Simulation summary

According to DFT-LDA, antiperovskite Sc3InN has an electronic density of states near the Fermi level (within about 0.2 eV) of 0.441 states/eV per atom.
At the GGA-PBEsol level, orthorhombic HfPdAuIn (No. 44) shows an electronic density of states near the Fermi level (within about 0.4 eV) of 0.415 states/eV per atom and a maximum phonon frequency at Γ (simulation cell) of 155.9 cm-1.
According to GGA-PBEsol, hexagonal aluminium diboride (No. 191) (+0.5% uniaxial strain along [0001]) has a theoretical E_g of 0.00 eV.
At the PET-OMAD-S+D3(BJ) (machine-learned potential) level, beta-aluminium titanate (+2% uniaxial strain along [001]) shows a strain-induced change in total energy of 2.916 meV per atom and a uniaxial stress (+ tensile, − compressive) of 4.498 GPa.